Hg2 S1 Te1 (space group P$\bar{4}$m2) by GGA-PBE => volume 31.8 Å³/atom
Re1 S2 Te2 V1 (space group Pm) by GGA-PBE => calculated band gap 0.00 eV
Ge1 Si1 (space group P$\bar{6}$m2) by HSE06@PBE => calculated E$_{g}$^dir 1.310 eV
GaAlSe3 (space group R-3) by DFT-LDA => bulk modulus B 80 GPa
Mo3 S4 Te4 W1 (space group Pm), +3% biaxial strain in the (001) plane, other dimensions held by GGA-PBE => hole eff. mass (directional harmonic avg.) 0.969 m_0
LiTlCl3 (space group Fm-3m) by GGA-PBEsol => electron effective mass m* 0.23 m_0
MoPt2Ni3Si6 (space group P4mm) by GGA-PBEsol => N(E) within ~0.4 eV of E$_{F}$ 0.337 states/eV per atom
Cs2 F3 Ga1 I3 Tl1 (space group R3m) by PET-MAD-S 1.6 (machine-learned potential) => E$_{form}$ -1.63 eV/atom